First-principles data

[HSE06] 4H-SiC, vacancy–nitrogen defect pair (V(C)–N(C)), 4H polytype, charge 0, spin 1/2, on the hexagonal site of C and the quasi-cubic site of C, about Cs symmetry, nucleus: C with 4 Si at 1.87 to 1.90 Å, 1.88 Å from the atom with the most spin, mean of 2 alike: isotropic ¹³C hyperfine coupling constant = 23.0 MHz, ¹³C anisotropic hyperfine parameter b (A∥ = a + 2b) = 7.26 MHz, Voronoi spin population of the atom = 0.068 electrons, integrated s spin density inside the atomic PAW sphere = 0.004 electrons, PAW-sphere p spin population of the atom = 0.037 electrons